First-principles data

compound & symmetry & case & functional & remark & result \\
\hline
Al(CH$_3$)$_2$Cl* on Al/Rh-terminated RhAl(110) with Rh* preadsorbed at 15.8 nm⁻² & - & simulation cell of 1.01 nm² in the surface plane & optB88-vdW//rev-vdW-DF2 & the same calculation in rev-vdW-DF2 missed its lab check on clean surfaces; an adsorbed state may be short-lived; it may split as it lands & binding energy to the surface (negative if bound) -2.37 eV; adsorption energy difference from the bare surface (positive if weaker) -0.80 eV \\
wurtzite AlN & P63mc & Tc on Al's site, charge +1, spin 1/2, about Cs symmetry, nucleus: Al with 4 N at 1.89 to 1.91 Å, 3.22 Å from the atom with the most spin & PBEsol on HSE06 geometries & - & ²⁷Al quadrupolar coupling constant -1.71 MHz; Voronoi atomic spin population ρ 0.007 electrons \\
monoclinic ZrO$_2$ & #14 & hafnium–magnesium defect pair (Hf$_{\mathrm{Zr}}$–Mg$_{\mathrm{Zr}}$), charge -1, spin 1/2, about C1 symmetry, nucleus: Zr with 7 O at 2.03 to 2.25 Å, 2.2 Å from the atom with the most spin & r2SCAN on HSE06 geometries & this charge is never the stable one & quadrupolar coupling constant of ⁹¹Zr 15.1 MHz; Voronoi atomic spin population ρ -0.014 electrons \\
non-crystalline In–Ga–Zn oxide with [In]:[Ga]:[Zn] = 1:1:4 & - & O atom (bonded to 1 In, 1 Ga and 2 Zn at 1.88 to 2.24 Å), quenched, defect-free, sample ID 5 & r2SCAN & such values missed their lab check; a learned potential made the glass & nuclear quadrupole coupling constant C_Q of ¹⁷O 2.89 MHz; EFG asymmetry parameter η 0.35 \\
surface reaction CH$_3$OH_ads → CH$_2$OH_ads + H_ads on Ru(0001) with 2.9 × 10¹⁴ cm⁻² of preadsorbed PF$_3$ & - & simulation cell of 1.02 nm² in the surface plane & RPBE//rev-vdW-DF2 & not checked against measurements & ΔE of reaction with adsorbates at infinite separation 0.23 eV \\
non-crystalline In–Ga–Zn oxide with [In]:[Ga]:[Zn] = 2:1:2 & - & O atom (bonded to 2 In and 2 Zn; to 1 In and 2 Zn without the defect; 2.72 Å from the defect) at interstitial H (charge -1; as H on metal; nearest metals Zn at 1.7 Å, Zn at 1.7 Å, In at 3.2 Å, In at 3.2 Å and Zn at 3.5 Å) & LAK on r2SCAN geometries & such values missed their lab check; a learned potential made the glass; usually not the lowest form at this charge & nuclear quadrupole coupling constant C_Q of ¹⁷O -1.95 MHz \\
non-crystalline In–Ga–Zn oxide with [In]:[Ga]:[Zn] = 5:1:3 & - & Zn atom (bonded to 4 O; to 5 O without the defect; 2.74 Å from the defect) at an O vacancy with one H 2.5 Å away (charge -1; as H on metal; the missing O was bonded to 2 In, 1 Ga and 1 Zn; the metals nearest to the vacant site are In at 1.8 Å, In at 1.9 Å, In at 2.7 Å, In at 3.3 Å and Ga at 3.6 Å) & r2SCAN & such values missed their lab check; a learned potential made the glass; it may ionize in a larger cell; metals trap two of the electrons, and in HSE06 such forms are almost never as stable as charge +1; the sign means little, as η is near 1 & ⁶⁷Zn quadrupolar coupling constant C_Q -20.0 MHz; EFG asymmetry parameter η 0.90 \\
ZB GaAs & - & titanium interstitial defect, charge +2, spin 1, about C3v symmetry, nucleus: Ti with 4 Ga at 2.66 to 2.71 Å and 6 As at 2.79 to 2.87 Å, part of the defect and with the most spin & r2SCAN on HSE06 geometries & transition-metal guests' couplings missed their lab check; much of the isotropic part may be the PAW potential's error; the orbital term is left out, and may be large; in a test radical the isotropic part was over 25% off the all-electron value & isotropic hyperfine parameter a for ⁴⁷Ti -0.23 MHz \\
NaCl-type Zn$_{0.67}$Mg$_{0.33}$O with Sc on 12.5% of cation sites, compensated by 6.25% cation-site vacancies & - & fully relaxed, single Zn$_{23}$Mg$_{16}$Sc$_6$O$_{48}$ SQS & r2SCAN & not checked against measurements & a-axis length 4.274 Å \\
aqueous cleavage of the Si-H bond in SiH(NH$_2$)$_2$-H (cluster model of H-rich nitride or polysilazane) by HF$_2$⁻ & - & 3 additional explicit H₂O, etchant at 1 mol L⁻¹, associative reaction path & LC-ωPBE-D3(BJ)/SMD//B3LYP-D4 & this method missed its lab check; the change with temperature is unreliable; probably overstates the barrier, as another protonated group would leave first & common logarithm of the transition-state theory (TST) rate per bond per second in 1 molar etchant at 80 °C -0.7 \\
a-Si$_3$N$_4$ slab carrying 4.3 F and 4.3 NH per nm² of surface & - & etch step (*N)3SiF + CH3F(g) → (*N)2SiF2 + *N(CH3) (CH3F breaking the Si-N back bond), cleavage of the 1.80 Å bond of the Si initially coordinated by F at 1.58 Å and N at 1.73, 1.77 and 1.80 Å, cell area 1.16 nm² & rev-vdW-DF2//r2SCAN+rVV10 & not checked against measurements; its edge-sharing tetrahedra may be unusually reactive; one patch of a glass that a learned potential made; one site of one small amorphous model; the surface is metastable, as it has a lower form & relative energy of the product (separated reactants = 0) -1.01 eV \\
diamond-cubic Ge & Fd-3m & Hg on Ge's site, at the measured lattice, charge 0, spin 1, about C3v symmetry, nucleus: Ge with 3 Ge at 2.43 Å and 1 Hg at 2.50 Å, 2.5 Å from the atom with the most spin & HSE06 & the ground state is unsure; probably depends on the cell's size; sensitive to the k-mesh & Voronoi atomic spin population ρ 0.006 electrons; PAW-sphere s spin population of the atom -0.003 electrons; l = 1 component of the spin population in the atom's PAW sphere -0.001 electrons; d-orbital spin population in the atom's PAW sphere 0.004 electrons \\
α-quartz SiO2 & P3221 & C on Si's site next to Hf on Si's site, charge +1, spin 1/2, about C1 symmetry, nucleus: O with 2 Si at 1.60 to 1.62 Å, 2.52 Å from the atom with the most spin & HSE06 & - & oxygen-17 hyperfine interaction tensor eigenvalue closest to zero 9.13 MHz; ¹⁷O HFC principal value A$_{ii}$ (second largest in magnitude) 9.17 MHz; largest-magnitude principal value of the ¹⁷O hyperfine tensor -25.6 MHz; core-polarization contribution to the ¹⁷O isotropic hyperfine coupling constant 9.44 MHz \\
B-Nb2O5 & C2/c & Be on Nb's site & G₀W₀@r2SCAN + r2SCAN relaxation energies & a charge may not be stable; the host's gap is unsure; the carriers probably lie mostly on the host's atoms; a doubtful quasiparticle; not converged with the cell's size; not checked against measurements & trap level E$_t$ − E$_v$ (+1/+2) 0.61 eV \\
non-crystalline In–Ga–Zn oxide with [In]:[Ga]:[Zn] = 3:2:1 & - & O atom (bonded to 2 Ga and 1 Zn at 1.85 to 2.12 Å), quenched, defect-free, sample ID 3 & r2SCAN & such values missed their lab check; a learned potential made the glass; the sign means little, as η is near 1 & nuclear quadrupole coupling constant C_Q of ¹⁷O -5.16 MHz; EFG asymmetry parameter η 0.94 \\
reaction [Ru(C$_2$H$_3$O$_2$)(H$_2$O)$_5$]⁺(aq) ⇌ [Ru(C$_2$H$_3$O$_2$)(OH)(H$_2$O)$_4$](aq) + H⁺(aq) & - & ligand, in any protonation state: acetate & LC-ωPBE-D3(BJ)/SMD//B3LYP-D4 with no outer waters and a literature proton hydration energy & the same calculation in ωB97M-V/SMD missed its lab check; the method's mean absolute error on like measurements is 4.1 log units & dissociation constant (pKa, 25 °C) 13.3 \\
single Cu adatom on Ta(110) with 0.25 ML Mn substituted into the top layer & - & - & PBEsol & not checked against measurements; the clean slab's structure differs between functionals; the added element's arrangement is assumed & energy barrier for the exchange mechanism with a surface atom 0.926 eV \\
V_O plus 2 N replacing 2 neighboring O, near the a-SiO$_2$/a-InGaZnO$_4$ heterointerface & - & distance from interface 1 into the amorphous InGaZnO$_4$: 6.4 Å & HSE06 & one site in one model; the glass itself may hold the carrier; the defect moves or rebonds away from this site; an unsure charge correction; this method missed its lab check & (+6/+5) charge transition level above the a-InGaZnO$_4$ VBM 2.02 eV \\
atomic Cl on Si-terminated NbSi$_2$(10$\bar{1}$2) with 9.1 Cl per nm² preadsorbed & - & simulation cell of 1.53 nm² in the surface plane & rev-vdW-DF2 & the surface itself rearranges; the layer rearranges into a higher form than its reference, and a lower one may exist; the layer has a lower arrangement that the search missed; the search may have missed a lower arrangement of the layer; may include a further rebuilding of the surface & q$_{Bader}$(ads) -0.71 e; change in surface work function after adsorption -0.02 eV; upper end of the adsorbate's harmonic vibrational spectrum 342 cm-1 \\
short-circuited capacitor of tetragonal P4mm PbTiO$_3$(001) with O-terminated IrO$_2$(110) electrodes & - & 11 cation planes thick, ending in PbO, rutile IrO2 strained to fit the film, single domain & PBEsol on r2SCAN+rVV10 geometries & the same calculation in r2SCAN+rVV10 missed its lab check; an electrode reconstructed; an interface reacted; includes any change in the interface's bonding & electron barrier with polarization pointing away from the electrode minus that with it pointing toward the electrode 0.34 eV \\
NH$_2$* → NH* + H* on Al/Cu-terminated η2-CuAl(001) (axes b < c < a) & - & - & harmonic transition-state theory on optB88-vdW//rev-vdW-DF2 & the same calculation in rev-vdW-DF2 missed its lab check on barriers & base-10 logarithm of the forward reaction rate constant in s⁻¹ at 200 °C -0.8; base-10 logarithm of the forward reaction rate constant in s⁻¹ at 300 °C 1.7; base-10 logarithm of the forward reaction rate constant in s⁻¹ at 400 °C 3.4; 300 °C reverse rate constant per site at unit coverages, log10(k/s⁻¹) 4.9 \\
hydroxylated monoclinic HfO2(-111), with 2.3 terminal OH and 2.3 bridging OH per nm² & - & Cl atom (in Cl2OV; bonded to V, and to Hf of the surface) of the adsorbed product of the step O-H* + VOCl3 → O-VOCl2* + HCl, coverage 0.76 per nm² & HSE06 ΔSCF on r2SCAN+rVV10 geometries & not checked against measurements; the product may have lower forms & Cl 2p3/2 XPS chemical shift referenced to the Cl atom bonded to V in the free VOCl$_3$ molecule -2.38 eV \\
Al(CH$_3$)$_2$Cl$_2$* → Al(CH$_3$)Cl$_2$* + CH$_3$* on aluminum-terminated D0₂₃-phase ZrAl$_3$(110) & - & - & harmonic transition-state theory on rev-vdW-DF2 & this method missed its lab check on barriers; the saddle is mainly another motion than the bond's breaking; further bonds break past the saddle & base-10 logarithm of the forward reaction rate constant in s⁻¹ at 200 °C 7.5; base-10 logarithm of the forward reaction rate constant in s⁻¹ at 300 °C 8.4; base-10 logarithm of the forward reaction rate constant in s⁻¹ at 400 °C 9.0; 300 °C reverse rate constant per site at unit coverages, log10(k/s⁻¹) 4.4 \\
ordered Hf$_{0.5}$Zr$_{0.5}$O$_2$ & #7 & magnesium–vacancy defect pair (Mg$_{\mathrm{Hf}}$–Vac$_{\mathrm{O}}$), polar orthorhombic phase, Hf and Zr in alternate (001) planes, charge -1, spin 1/2, on the O site with 2 Hf and 1 Zr at a mean 2.11 Å, about C1 symmetry, nucleus: O with 2 Hf at 2.12 to 2.24 Å and 2 Zr at 2.15 to 2.23 Å, 2.23 Å from the atom with the most spin & PBEsol on HSE06 geometries & - & ¹⁷O isotropic hyperfine coupling constant -10.8 MHz; ¹⁷O dipolar hyperfine coupling T (A∥ = a$_{iso}$ + 2T) -1.25 MHz; ¹⁷O quadrupolar coupling constant C$_Q$ -1.33 MHz; Voronoi atomic spin population ρ 0.011 electrons \\
CH$_3$F(ads) → CH$_3$(ads) + F(ads) on RuAl(110) with mixed Al/Ru termination & - & - & r2SCAN+rVV10//rev-vdW-DF2 & the same calculation in rev-vdW-DF2 missed its lab check; the saddle is mainly another motion than the bond's breaking; the slab's lower magnetic state isn't used; further bonds break past the saddle & transition-state energy relative to the adsorbed reactant 0.54 eV; saddle-point energy with respect to the gaseous reactant 0.16 eV \\
β-Ga$_2$O$_3$ & - & aluminum–magnesium defect pair (Al$_{\mathrm{Ga}}$–Mg$_{\mathrm{Ga}}$), charge 0, spin 1/2, on the Ga site with 6 O at a mean 2.00 Å and the Ga site with 6 O at a mean 2.00 Å, about C1 symmetry, nucleus: O with 1 Ga at 1.93 Å, 1 Al at 2.00 Å and 1 Mg at 2.17 Å, with the most spin & HSE06 & - & l = 1 component of the spin population in the atom's PAW sphere 0.683 electrons \\
wurtzite GaN & #186 & boron–cadmium defect pair (B$_{\mathrm{Ga}}$–Cd$_{\mathrm{Ga}}$), charge 0, spin 1/2, about C1 symmetry, nucleus: Ga with 4 N at 1.91 to 2.04 Å, 2.04 Å from the atom with the most spin & PBEsol on HSE06 geometries & - & C$_Q$(⁶⁹Ga) 17.7 MHz; Voronoi atomic spin population ρ -0.001 electrons \\
MnP-type NiSi (011) twin boundary with Co in place of Si & - & boundary loaded with 3.01 solute atoms per nm² & PBEsol + Landauer transport & the same calculation in r2SCAN missed its lab check on pure metals' clean boundaries; the solute hardly binds there; the solute's site lies off the boundary plane; what a magnetic solute adds depends strongly on the functional; may not be converged & solute-induced increase in specific grain boundary resistance 0.85 fΩ m²; areal resistance 2.63 fΩ m²; R̄ 60.0 %; area-normalized Landauer conductance 0.2280 ×10¹⁵ S/m² \\
uncovered InAs(110) surface & - & reaction TiCl4 → TiCl3* + Cl* (dissociative adsorption), 1.57 nm² slab cell & r2SCAN+rVV10 & - & Ti–As distance for the bond formed in the reaction, in the product 2.43 Å; Cl–In distance for the bond formed in the reaction, in the product 2.38 Å \\
theta-Al2O3 & C2/m & F on O's site next to Hf on Al's site, charge -1, spin 1/2, on the O site with 3 Al at a mean 1.83 Å and the Al site with 6 O at a mean 1.93 Å, about C1 symmetry & r2SCAN on HSE06 geometries & - & total aluminum spin population 0.29 electrons; total fluorine spin population 0.05 electrons; total hafnium spin population 0.43 electrons; total oxygen spin population 0.23 electrons \\
gaseous trimethylantimony (SbMe3) & - & Sb atom (bonded to 3 C), isolated molecule & all-electron r2SCAN ΔSCF on r2SCAN+rVV10 geometries & its lab check passed, but lacked some of these elements & E$_B$(Sb 3d5/2) − E$_B$(Sb 3d5/2 of Sb bonded to 3 H in gas-phase SbH$_3$) -1.16 eV \\
4H-SiC & - & gallium–carbon defect pair (Ga$_{\mathrm{Si}}$–C$_{\mathrm{i}}$), lowest formation energy configuration for each q & HSE06 & its two charges lie on unlike sites or axes; not checked against measurements & trap level E$_t$ − E$_v$ (0/+1) 1.54 eV; pressure coefficient of ε(+1/0) − E$_V$ 0 meV/GPa; pressure derivative of the (+1/0) level depth below the conduction-band minimum 3 meV/GPa \\